First-principles data

crystal; symmetry; functional; result
La2SeF4; R-3m; DFT-r2SCAN; "density ρ 6.10 g/cm^3; formation energy ΔEcp relative to the most competing phases -16 meV atom⁻¹; atomization energy per atom 6.01 eV per atom"
Mg2Cd2Te3S; C2; r²SCAN+rVV10; atomic volume 31.1 Å3/atom
Sr3MgSn3; Pmmn; DFT-r2SCAN; atomic volume 32.9 Å3/atom
triclinic NiV2O6; -; r²SCAN+U; "elongation of the crystal's equilibrium form 1.08; Wulff shape flatness 1.51; percentage of total facet area from the dominant form in the equilibrium morphology 31 %; weighted surface energy γ̄ (Wulff shape) 0.65 J/m^2; formation energy ΔEf for a 5 nm crystallite -2.047 eV per atom"